## C (space group Fd-3m, #227), relaxed [100] tensile loading at a fixed hydrostatic pressure of 8 GPa, with the pressurized crystal as the stress and strain reference
GGA-PBEsol results
remark: not checked against measurements
tensile σ_ideal (first true-stress peak): 230.7 GPa
nominal tensile strain at the stress maximum: 37.5 %

## surface step TiBr(ads) → Ti(ads) + Br(ads) on C54-phase TiSi2(111) with Si termination
r2SCAN+rVV10//rev-vdW-DF2 results
remark: the same calculation in rev-vdW-DF2 missed its lab check; the top lies below the separated reactants or products
transition-state energy relative to the adsorbed reactant: 0.94 eV

## zinc-blende GaAs, native arsenic interstitial (As_i), charge 0, spin 1/2, about Cs symmetry, nucleus: As with 3 Ga at 2.35 to 2.73 Å and 1 As at 2.38 Å, part of the defect and with the most spin
HSE06 hybrid DFT results
remark: the isotropic part lacks core polarization; in a test radical the isotropic part was over 25% off the all-electron value
⁷⁵As isotropic hyperfine coupling constant a_iso: -38.5 MHz
⁷⁵As anisotropic hyperfine constant b (A∥ = a + 2b): 143 MHz

## pseudomorphically strained Os thin film on an adsorbate-free MgO(100) substrate, 3 ML coverage
r2SCAN+rVV10 results
work function, φ: 5.12 eV
min. distance, first deposited layer to substrate oxygen atoms: 2.16 angstrom
average Bader charge of the first-layer atoms: -0.22 e
layer-resolved Hirshfeld spin moment per atom of the top layer, absolute value: 1.02 Bohr magnetons
d-band center of the top layer relative to the Fermi level: -1.25 eV

## an adlayer of CH on Al/Rh-terminated RhAl(110), 1.01 nm² cell
optB88-vdW//rev-vdW-DF2 results
remark: not checked against measurements
average formation energy per adsorbate with respect to CH4 and H2 gases, 1.0 adsorbates/nm²: 1.74 eV
average formation energy per adsorbate with respect to CH4 and H2 gases, 4.0 adsorbates/nm²: 1.79 eV
average formation energy per adsorbate with respect to CH4 and H2 gases, 5.9 adsorbates/nm²: 1.99 eV
average formation energy per adsorbate with respect to CH4 and H2 gases, 7.9 adsorbates/nm²: 2.05 eV
average formation energy per adsorbate with respect to CH4 and H2 gases, 9.9 adsorbates/nm²: 2.15 eV

## the gas-phase reaction WCl5(PMe3) → WCl5 + PMe3
a collision-limit estimate on r2SCAN-D4//PBE0-D3(BJ) results
remark: not checked against measurements; spin-orbit coupling is treated only roughly
log10 of an upper bound on the high-pressure rate constant in s⁻¹ at 200 °C: 2.6
log10 of an upper bound on the high-pressure rate constant in s⁻¹ at 300 °C: 5.3
log10 of an upper bound on the high-pressure rate constant in s⁻¹ at 400 °C: 7.2

## wurtzite GaN with Ca on 33.3% of the cation sites and Ta on 16.7% of the cation sites, stress-free, one quasi-random Ga24Ca16Ta8N48 cell, lowest unconstrained path found for polarization reversal in 48 formula units
DFT-LDA results
remark: not checked against measurements
energy barrier for polarization reversal: 36.8 meV per formula unit

## neutral loss of NH2 on electron ionization of gaseous GeH(NH2) (products: GeH⁺ + NH2 + 2 e⁻)
r2SCAN-D4//ωB97X-D3(BJ) results
remark: not checked against measurements
reaction threshold energy from thermochemistry at 0 K: 11.65 eV